Computed values

With DFT-r2SCAN, we obtain for an O atom (bonded to 2 Ga and 1 Zn; 3.42 Å from the defect) at interstitial H (charge -1; as a hydroxyl; nearest metals Ga at 2.5 Å, Ga at 2.7 Å, In at 2.7 Å, Zn at 2.7 Å and Ga at 2.8 Å) in amorphous InGaZnO4 (remark: such values missed their lab check; a learned potential made the glass; it may ionize in a larger cell; metals trap two of the electrons, and in HSE06 such forms are almost never as stable as charge +1; includes a lasting rearrangement of the glass) a C_Q(¹⁷O) of 5.82 MHz and a quadrupole asymmetry parameter η of 0.40.